First-principles data

compound, space group, method, remark, highest spin moment of any atom [μB], expt.
K3Co2F9, P63/mmc, PBE+U, -, 3.230, -
Ba2FeMoO6, "I4/mmm, No. 139", HSEsol, -, 3.996, "ordered moment = 0.38 μB (tetragonal double perovskite, for Fe, 290 K, at room temperature, far below saturation value, neutron diffraction Rietveld)"
BiFe3F12, "Im-3m, No. 229", PBE+U, -, 4.440, -
cubic perovskite LaCrO3, -, PBEsol, not the ground state, 2.206, "LaCrO3 (perovskite, Pnma): ordered moment = 2.8 μB (for Cr)"
K2Fe2As2O9, "P-1, No. 2", PBE+U, -, 4.190, -
Ca3Fe2MnO8, "P21, No. 4", r2SCAN, -, 4.020, -
K4CoGe2O7, P-1, PBE+U, -, 2.670, -
La2FeAlO6, "P4/mmm, No. 123", LDA, doubtful, 2.316, -